We ran GGA-PBE on the (110) LaSb₂ surface (Cmce) (6.7 Å slab) and found that its work function is 3.77 eV.

When the (010) surface of Ti2TaMo3 (Cmmm) (9.2 Å film) is calculated with GGA-PBEsol, the work function is 4.69 eV.